Computed values

## Fe2Al (I4/mmm), (100) facet, 4.3 Å film
PBEsol results
work function: 3.94 eV

## FeCo3Pd2 (P3m1), (11-20) facet, 5.2 Å film
HSEsol results
remark: doubtful
work function: 4.32 eV

## Nb3WTe8, sheet
r2SCAN results
work function: 5.21 eV

## Ag5Cu4 (Fmm2), (010) facet, 5.9 Å film
HSE06 results
work function: 4.14 eV